Simulation summary

compound	symmetry	method	E_f [eV per atom]
NbTi3Sb2	Immm, no. 71	DFT-PBE	-0.5